Computed values

Q: What does HSE (33% exact exchange) defect energies with mass action give for (Li, Ag)-codoped CuGaSe2 (10^16 and 10^20.7 cm⁻³, respectively) annealed at 400 °C following growth at 930 °C with anion share 1, copper share 0.8 and a hydrogen partial pressure of 10^−2 bar (remark: a lower limit)?
A: The log₁₀ of the solubility C_sol in cm⁻³ is 21.50.